Calculated properties

1. a-InGaZnO4 obtained at a quenching rate of 3 K ps⁻¹, Zn atom (with a share of the trapped electrons; neighbours O at 1.97, 1.99 and 2.17 Å; nearest metal Ga at 2.66 Å; 1.49 Å from the defect) at an O vacancy (charge 0; the missing O was bonded to 1 Ga and 2 Zn; nearest metals Zn at 1.5 Å, Ga at 1.7 Å, Zn at 1.9 Å, Zn at 3.2 Å and Zn at 3.5 Å): LAK on r2SCAN geometries (remark: such values missed their lab check; a learned potential made the glass) C_Q(⁶⁷Zn) 13.8 MHz, quadrupole asymmetry parameter η 0.42
2. amorphous indium gallium zinc oxide with an atomic ratio of In:Ga:Zn = 1:3:6, Zn atom (bonded to 4 O; 3.23 Å from the defect) at interstitial H (charge -1; as a hydroxyl; nearest metals Zn at 2.4 Å, Ga at 2.4 Å, Zn at 2.6 Å, Ga at 2.9 Å and Zn at 3.2 Å): DFT (r2SCAN) (remark: such values missed their lab check; a learned potential made the glass; it may ionize in a larger cell; metals trap two of the electrons, and in HSE06 such forms are almost never as stable as charge +1) C_Q(⁶⁷Zn) 28.3 MHz, quadrupole asymmetry parameter η 0.60